{"compound": "Al2Ga3N3As2", "space_group": "C2", "system": "+3% biaxial strain in the (001) plane", "method": "HSE06 hybrid DFT", "longest distance from Ga to its first shell of neighbours [Å]": 2.038, "strain normal to the (001) plane [%]": -2.483}
{"compound": "stannite Cu2ZnSiTe4", "space_group": "I-42m", "system": "+3% biaxial strain in the (110) plane, other dimensions held", "measured": "unstrained Cu2ZnSiTe4 (stannite, I-42m): band gap = 1.47 eV (300 K, direct)", "method": "B3LYP", "remark": "doubtful: the k-points may have missed a band edge, or a crossing of bands", "calculated band gap [eV]": 1.18}
{"compound": "La2Y2PtCu3", "space_group": "Cm", "method": "HSE06 hybrid DFT", "remark": "doubtful: it includes the strain energy of another functional's geometry", "energy relative to the Pmm2 order with 75% unlike pairs [meV/atom]": -1.656}
{"compound": "Sr2ZnPBi", "space_group": "Cmc21", "method": "DFT (PBEsol)", "volume [Å³ per atom]": 28.2}
{"compound": "GdAgO2", "space_group": "P63/mmc", "method": "HSE06 hybrid DFT", "net magnetic moment [μB per atom]": 1.75}
{"compound": "Ca2AlGaN2", "space_group": "P4mm", "system": "on the lattice of Ca2InGaN2", "method": "SCAN", "remark": "doubtful: the k-mesh, or the interpolation on it, may be too coarse", "density of states within about 0.2 eV of the Fermi level [states/eV per atom]": 0.136}
{"compound": "Cu3AsSe4", "space_group": "Fmm2", "method": "DFT (PBEsol)", "volume [Å³ per atom]": 21.1}
{"compound": "V5Se4", "space_group": "I4/m", "system": "+3% uniaxial strain along [100]", "method": "r2SCAN meta-GGA", "volume [Å³ per atom]": 16.1}
{"compound": "Sm2Au2In", "space_group": "Cmmm", "method": "SOGGA11", "remark": "doubtful: it includes the strain energy of another functional's geometry", "formation energy [eV per atom]": -0.65}
{"compound": "ordered In0.6Sc0.4N", "space_group": "C2/m", "method": "r2SCAN meta-GGA", "calculated band gap [eV]": 1.82}
{"compound": "TiSnPt2S8", "space_group": "C2/m", "method": "PET-OMAD-S+D3(BJ) (machine-learned potential)", "remark": "without LO-TO splitting", "highest zone-center phonon frequency [cm⁻¹]": 355}
{"compound": "CuZrF6", "space_group": "P21/c", "method": "SevenNet-l3i5 (machine-learned potential)", "formation energy [eV per atom]": -2.76}